DFT (PBEsol) predicts that the point defect As_{S} (site 2 of 3) in ordered MgPb2S1.5Se1.5 (space group P1, No. 1) (1 in every 6 substituted) has a ΔE_sub of 1.68 eV.
r2SCAN+rVV10+SOC predicts that the neutral point defect Al_{Sn} in AlPt9Sn2 (space group P4/mmm, No. 123) (simulation box of 24 atoms) has an average DOS within approximately ±0.4 eV of the Fermi level of 0.432 states/eV per atom.
MACE-MPA-0 (machine-learned potential) predicts that the point defect Zr_{Ti} (site 2 of 3) in Co6ScTi5 (space group C2/m, No. 12) (1 in every 10 substituted) has a ΔE_sub of 0.39 eV.
DFT (PBEsol) predicts that wolframite-type FeVO4 (space group P2/c) (remark: not the ground state; without LO-TO splitting) has a highest phonon wavenumber at q = 0 (without LO–TO splitting) of 734 cm^-1.